Simulation summary

Formula  Symmetry  System  Functional  Remark  Result
gas-phase dissociative ionization e⁻ + HfBr(NMe2)3 → Hf(NMe2)3⁺ + Br + 2 e⁻  -  -  ωB97M-V//ωB97X-D3(BJ)  not checked against measurements  thermochemical threshold at 0 K 10.25 eV
reaction 2 CoCp(CO)2(g) + 9 AlH3(N(CH3)3)(g) → Co2Al9(s) + 2 CpH(g) + 9 N(CH3)3(g) + 4 CO(g) + 25/2 H2(g)  -  -  RPBE//rev-vdW-DF2  this method missed its lab check, putting depositions too far uphill  ZPE-uncorrected reaction energy (electronic energies only) -2.30 eV; reaction free energy at 200 °C with each gas at 1 bar -12.59 eV; reaction free energy at 300 °C with each gas at 1 bar -14.59 eV; reaction free energy at 400 °C with each gas at 1 bar -16.60 eV
β-Ga2O3  -  pair made of the oxygen vacancy and the oxygen vacancy, at O sites with 3 Ga neighbors (average 1.87 Å) and 3 Ga neighbors (average 1.87 Å), spin moment 1 μB in the +1 charge state and 0 μB in the 0 charge state, with the +1 charge state in a metastable structure  HISS  one charge is never the lowest (negative U)  ΔQ (+1/0) 3.47 amu^½ Å; ΔR_max between charge states +1 and 0 0.26 Å
Li2MgTl  Fm-3m  -  RPBE + Boltzmann transport with electron-phonon scattering  the same calculation in r2SCAN missed its lab check on Hall coefficients for a constant mean free path  ordinary RH (295 K, B → 0) 0.623 ×10⁻¹⁰ m³/C; lattice-scattering-limited Hall mobility at 295 K 4.8 cm²/Vs